First-principles data

[r²SCAN+U] CuFeAtO6 (space group P42nm): mean Bader charge (Cu) = 1.46 e, mean Bader charge (Fe) = 1.98 e, mean Bader charge (At) = 3.04 e, mean Bader charge (O) = -1.08 e